{"formula": "(101) surface of α-cristobalite SiO₂ with 4.9 Q³ silanols/nm²", "case": "band of the Si-O stretch of OH bonded to Si (mixed with the motion of the slab's own bonds; 4 modes per cell) at the reacting site after the step B-O-H* + HfCl4 → B-O-HfCl3* + HCl (earlier: BCl3 binds at O-H and loses Cl as HCl, then H2O replaces the grafted group's Cl with OH, releasing HCl (twice)), computational cell 1.6 nm² in area", "xc": "rev-vdW-DF2", "remark": "such values missed their lab check in r2SCAN+rVV10; the product may have lower forms", "intensity-weighted band centre (harmonic) [cm-1]": 935}